Within DFT (PBE), LaBiFe2O6 [R3] (-1% biaxial strain in the (0001) plane) is found to have a net moment of 0.0 μB/atom.

Within DFT (PBE), HfO$_{6}$Si$_{2}$ [C2] is found to have a density of 3.766 g/cm³, a mean distance to the nearest neighbour of 1.666 Å, a lattice constant a of 9.901 Å, a lattice constant b of 5.011 Å, a lattice constant c of 5.879 Å and a β of the conventional cell of 91.82 °.

HfZrN2 [P-6m2] (+2.4% uniaxial strain along [0001]) was studied in DFT (PBE), where its lowest optical phonon at the zone centre (negative if imaginary) equals 149.6 cm⁻¹.

FeMn [P4/mmm] (-4.5% (100) biaxial strain, out-of-plane dimension fixed) was studied in MEAM (force field), where its energy relative to the unstrained cell equals 61.24 meV/atom and its mean in-plane stress, positive in tension equals -20.25 GPa.

CaF$_{4}$Pb [P4/nmm] was studied in HSE06@PBE, where its computed band gap equals 5.3 eV.

wurtzite ZnO [P63mc] was studied in revPBE+D3(BJ), where its shear modulus (Hill average) equals 36.44 GPa, its Young's modulus (Hill average) equals 100.1 GPa, its elastic constant C11 equals 183.7 GPa, its elastic constant C12 equals 113.9 GPa and its elastic constant C13 equals 98.44 GPa. In experiments on it, the shear modulus is 45.6 GPa (ceramic, pore-free), the Young's modulus is 127 GPa, the C11 is 209.7 GPa (zincite, single crystal, 298 K), the C12 is 121.1 GPa (single crystal) and the C13 is 105.1 GPa (zincite, single crystal, 298 K).

NaAgFBr [R3m] was studied in PET-MAD-S 1.6 (machine-learned potential), where its volume equals 19 Å³/atom.

Pd2Ni2GeSi3 [Pm] (+1% biaxial strain in the (001) plane) was studied in BLYP, where its density of states within about 0.2 eV of the Fermi level equals 0.311 states/eV per atom.

Within PBE+D3(BJ), BiTaTe$_{4}$ [Pmn2$_{1}$] (biaxial ε$_{∥}$ = +1.6%, (001) plane) is found to have a lattice constant a of 3.916 Å, a lattice constant b of 7.585 Å, a lattice constant c of 12.50 Å, a density of 8.052 g/cm³, a mean distance to the nearest neighbour of 2.824 Å and a shortest distance from Te to its first shell of neighbours of 2.689 Å.

Within HSE06@PBE, spinel CdY2Se4 [Fd-3m] (+1.5% shear strain between [110] and [001]) is found to have a computed smallest direct gap of 1.456 eV.

TiAl [Pmmm] (Pmmm order) was studied in DFT (PBE), where its lattice constant a equals 3.063 Å, its lattice constant b equals 3.827 Å, its lattice constant c equals 8.591 Å, its density equals 3.702 g/cm³ and its mean distance to the nearest neighbour equals 2.835 Å. Experiment gives TiAl (γ, tetragonal, P4/mmm) a density of 3.84 g/cm³.

Within DFT (PBEsol), BaF$_{8}$Sr$_{3}$ [Pm$\bar{3}$m] (remark: doubtful: it includes the strain energy of another functional's geometry) is found to have an energy of formation of -3.9 eV/atom.

Li$_{2}$Mn$_{3}$NiO$_{8}$ [R3m] was studied in DFT (PBEsol), where its density equals 4.562 g/cm³, its mean distance to the nearest neighbour equals 1.883 Å, its lattice constant a equals 5.670 Å, its lattice constant c equals 14.33 Å and its mean distance from the Ni site to its 4 nearest neighbours equals 1.914 Å.

Within DFT (PBEsol), γ-NOTa (uniaxial strain ε = +0.8% along [100]) (remark: doubtful) is found to have a mean electron mass of 0.82 m_e.

Within MACE-MPA-0 (machine-learned potential), Co$_{3}$PtSi$_{4}$ [R3] is found to have a volume of 12 Å³/atom.

Within CHGNet 0.3.0 (machine-learned potential), a free-standing 2D crystal of MoSe$_{2}$ (remark: without LO-TO splitting) is found to have a top optical phonon of 284 cm-1.